Calculated properties

According to r2SCAN-D4/SMD//B3LYP-D4, SiF3–OSi(OH)3 + H2O (aqueous Si–O cleavage, SiO2 cluster model) (associative route in pure H₂O, 4 explicit waters in addition to the reactants) (remark: this method missed its lab check; the change with temperature is unreliable) has a log₁₀(k_TST/s⁻¹) per bond (pure H₂O, 80 °C) of 6.8 and a log₁₀(k_TST/s⁻¹) per bond (pure H₂O, 160 °C) of 6.1. At the PBE0-D3(BJ)/SMD//B3LYP-D4 level, HfF3–OHf(OH)3 + H2O (aqueous Hf–O cleavage, HfO2 cluster model) (neat H₂O, hydrolytic route, 3 added explicit H₂O) (remark: this method missed its lab check; the change with temperature is unreliable; the metal has fewer neighbors than in many solids, so may react far more easily than its film; the metal may hold too few waters; ωB97M-V's barriers on metals are below measured ones; forms with a further bridge, which can be much lower, were left out) shows a log₁₀(k_TST/s⁻¹) per bond (pure H₂O, 80 °C) of 4.3 and a log₁₀(k_TST/s⁻¹) per bond (pure H₂O, 160 °C) of 5.9. According to r2SCAN-D4/SMD//B3LYP-D4, wet-chemical Ge-Si bond oxidation in SiGe (Ge(SiH3)2(OH)-SiH3 cluster) by aqueous H2O2 containing HCl (+3 explicit H2O, [preassociated etchant] = 1 M, stepwise oxidation) (remark: this method missed its lab check; the change with temperature is unreliable; ωB97M-V's barriers for Ge and SiGe are far above those from measured etch rates) has a log₁₀(k_TST/s⁻¹) per bond (80 °C, [preassociated etchant] = 1 M) of 1.1. At the ωB97M-V/C-PCM//B3LYP-D4 level, Si–C bond breaking by HF2⁻ ions in aqueous solution for Si(OH)3–CH2F, a cluster model of an unexposed or plasma-treated low-k dielectric film (microsolvated by 3 extra waters, 1 mol/L etchant, associative route) (remark: this method missed its lab check; the change with temperature is unreliable; B3LYP-D4 and ωB97M-V disagree, so the saddle may be misplaced) shows a log10(k_Eyring/s⁻¹) per bond at 80 °C with 1 mol/L etchant of -8.8. According to r2SCAN-D4/SMD//B3LYP-D4, the aqueous oxidation of the Si-H bond of Si(SiH3)2(OH)-H (a cluster model of silicon) by ClO⁻ (3 further explicit waters, etchant at 1 mol/L, multistep oxidation) (remark: this method missed its lab check; the change with temperature is unreliable; only the oxidant's O transfer was searched, and its Cl transfer may be much faster) has a log10(k_Eyring/s⁻¹) per bond at 80 °C with 1 mol/L etchant of 6.5. At the LC-ωPBE-D3(BJ)/SMD//B3LYP-D4 level, the breaking of the In-N bond in a cluster model of InN, In(OH)2(H2O)-NH2, on reaction with H3PO4 in the aqueous phase (microsolvated by 3 extra waters, 1 mol/L etchant, metal binds the entering ligand first) (remark: this method missed its lab check; the metal has fewer neighbors than in many solids, so may react far more easily than its film; the metal may hold too few waters; ωB97M-V's barriers on metals are below measured ones) shows a log10(k_Eyring/s⁻¹) per bond at 25 °C with 1 mol/L etchant of 2.4. At the ωB97M-V/C-PCM//B3LYP-D4 level, the aqueous cleavage of the Si-O bond of the silicon oxynitride cluster model Si(NH2)(OH)2-OSiH3 by HF with HCl (3 more waters included explicitly, 1 mol dm⁻³ etchant with its components already associated, proceeds associatively) (remark: this method missed its lab check; the change with temperature is unreliable; probably overstates the barrier, as another protonated group would leave first) shows a log₁₀(k_TST/s⁻¹) per bond (80 °C, [preassociated etchant] = 1 M) of 8.4. At the ωB97M-V/C-PCM//B3LYP-D4 level, OH⁻ attack on a Zr(OH)3-OZr(OH)3 cluster representing ZrO2 with Zr–O bond rupture in aqueous medium (microsolvated by 4 additional H2O, c(etchant) = 1 mol/L, bond hydrolysis) (remark: this method missed its lab check; the change with temperature is unreliable; the metal has fewer neighbors than in many solids, so may react far more easily than its film; the metal may hold too few waters; ωB97M-V's barriers on metals are below measured ones; forms with a further bridge, which can be much lower, were left out) shows a log10(k_Eyring/s⁻¹) per bond at 80 °C with 1 mol/L etchant of 6.3. According to r2SCAN-D4/SMD//B3LYP-D4, the breaking of the Si-O bond in a cluster model of SiO2, SiF3-OSiH3, on reaction with HF in the aqueous phase (associative path, 1 extra explicit water, 1 M etchant) (remark: this method missed its lab check; the change with temperature is unreliable) has a log10(k_Eyring/s⁻¹) per bond at 80 °C with 1 mol/L etchant of 3.4. At the ωB97M-V/C-PCM//B3LYP-D4 level, the aqueous cleavage of the Ge-O bond of Ge(GeH3)3-OGeH3 (a cluster model of germanium's native oxide) by HF with H3O⁺ (3 more waters included explicitly, 1 mol dm⁻³ etchant with its components already associated, proceeds associatively) (remark: this method missed its lab check; the change with temperature is unreliable) shows a log₁₀(k_TST/s⁻¹) per bond (80 °C, [preassociated etchant] = 1 M) of 7.3. At the PBE0-D3(BJ)/SMD//B3LYP-D4 level, the aqueous Ga–N oxidation reaction between Br2 and the GaCl2(H2O)–NH2 molecular cluster model of GaN (multistep oxidation in 1 M etchant with 3 extra explicit solvent waters) (remark: this method missed its lab check; the change with temperature is unreliable; a lower path may exist; rough, as its top isn't a saddle; the metal has fewer neighbors than in many solids, so may react far more easily than its film; the metal may hold too few waters; ωB97M-V's barriers on metals are below measured ones) shows a log10(k_Eyring/s⁻¹) per bond at 80 °C with 1 mol/L etchant of -1.4. At the ωB97M-V/C-PCM//B3LYP-D4 level, the breaking of the Zr-O bond in a cluster model of ZrO2, ZrF3-OZr(OH)3, on reaction with HF in the aqueous phase (microsolvated by 3 extra waters, 1 mol/L etchant, metal binds the entering ligand first) (remark: this method missed its lab check; the change with temperature is unreliable; the metal has fewer neighbors than in many solids, so may react far more easily than its film; the metal may hold too few waters; ωB97M-V's barriers on metals are below measured ones; forms with a further bridge, which can be much lower, were left out) shows a log10(k_Eyring/s⁻¹) per bond at 80 °C with 1 mol/L etchant of -0.3.